DFT results

[GGA-PBE] sphalerite-type CdTe, +3.6% biaxial strain in the (001) plane, other dimensions held: direction-averaged hole mass mh (harmonic mean) = 0.089 m0, elastic strain energy = 20.41 meV atom⁻¹, ⟨σ∥⟩ (tension positive) = 2.309 GPa [measured: unstrained CdTe (zincblende, F-43m): hole mass = 0.66 m_e]